Computed values

SiSe2 (P-4m2), isolated sheet, number of layers: 1
functional: SCAN+rVV10
ionization energy: 5.09 eV

In2Ga2P3As (Pm), germanium dopant on an indium site (site 1 of 4), 1 out of 8
functional: r2SCAN meta-GGA
substitution energy: 1.45 eV

GdIrIn (P31m), palladium dopant on an iridium site (next to 6 Gd and 3 In), 1 out of 9
functional: DFT (PBEsol)
density of states within about 0.4 eV of the Fermi level: 0.721 states/eV per atom
spin polarisation near the Fermi level: -4.77 %
net spin moment of the cell: 63.51 μB
largest spin moment on one atom: 6.987 μB

Fr4RbBr5(0 1 0) surface (Immm), 3.6 Å slab
functional: HSE06 hybrid DFT
electron affinity: 1.34 eV

SrMgPtGa2 (C2), barium dopant on a strontium site, 1 out of 5
functional: DFT (PBEsol)
density of states within about 0.4 eV of the Fermi level: 0.503 states/eV per atom

RuRhCoAl(11-20) surface (P3m1), 8.2 Å slab
functional: HISS
remark: doubtful
work function: 4.49 eV

TiNbWRu (Pmmm), neutral antisite tungsten on the niobium sublattice, simulation box of 32 atoms
functional: r2SCAN meta-GGA
density of states within about 0.4 eV of the Fermi level: 0.557 states/eV per atom

Ag3Cu2(1 1 0) surface (P4mm), 8.1 Å slab
functional: DFT-LDA
computed band gap: 0.00 eV

AgCo3IrAl3 (P4mm)
functional: r2SCAN meta-GGA
volume: 13.5 Å³/atom

ScPd14Zn (P4/mmm)
functional: PET-OMat-S (machine-learned potential)
shear modulus (Hill average): 42.93 GPa
Young's modulus (Hill average): 117.6 GPa
elastic constant C11: 226.3 GPa
elastic constant C12: 88.46 GPa
elastic constant C13: 137.5 GPa
elastic constant C33: 180.0 GPa

TaSn3S7Se (P3m1), neutral antisite selenium on the tin sublattice (site 3 of 3), simulation box of 36 atoms
functional: rVV10
density of states within about 0.4 eV of the Fermi level: 0.246 states/eV per atom

Sn3Ge8Si (Pmm2), aluminum dopant on a germanium site (site 5 of 8), 1 out of 16
functional: HSE06 hybrid DFT
computed gap between filled and empty levels: 0.000 eV

RbZn4As3 (P4/mmm), neutral Rb vacancy, 32-atom cell, from the pure elements
functional: r2SCAN meta-GGA
formation energy: 2.30 eV

Ti3PtC2 (P6_3/mmc), neutral titanium vacancy (6-fold site), 48-atom simulation cell, with respect to the elemental phases
functional: DFT (PBEsol)
formation energy: 7.59 eV

TaPO5 (P4/nmm), neutral oxygen interstitial, simulation box of 28 atoms
functional: r2SCAN-L
computed widest gap near the Fermi level: 2.687 eV
computed gap between filled and empty levels: 2.687 eV

MgTi2C(11-20) surface (R-3m), 6.1 Å slab
functional: r2SCAN meta-GGA
density of states within about 0.2 eV of the Fermi level: 0.952 states/eV per atom

Ti13Ni2(0 1 0) surface (P-1), 12.8 Å slab
functional: vdW-DF2
density of states within about 0.2 eV of the Fermi level: 1.446 states/eV per atom

BaCuSi2P3 (P2_1/m), nickel dopant on a copper site, 1 out of 6
functional: HSE06 hybrid DFT
computed widest gap near the Fermi level: 0.926 eV
computed gap between filled and empty levels: 0.000 eV

YTi2Co2 (I4/mmm), nickel dopant on a cobalt site, 1 out of 10
functional: rMS-RPBEl
remark: doubtful: it includes the strain energy of another functional's geometry
substitution energy: -0.20 eV

KZnSb (P6_3/mmc)
functional: HSE06 hybrid DFT
computed smallest direct gap: 1.245 eV

Co2Ni2InSnSb2 (Pmm2)
functional: HSE06 hybrid DFT
bulk modulus: 129 GPa

La2Fe2P2N (C2/m), (110) surface, 10.4 Å film
functional: r2SCAN meta-GGA
mean distance to the nearest neighbour: 2.110 Å
distance between the film's outermost nuclei: 9.617 Å
shortest distance between two atoms: 1.730 Å

ZrWGe (Pnma), neutral Ge vacancy, 24-atom cell, from the pure elements
functional: r2SCAN+rVV10
remark: doubtful: it includes the strain energy of another functional's geometry
formation energy: 3.80 eV

La2GeI2, sheet
functional: vdW-DF3-opt1
ionization energy: 5.05 eV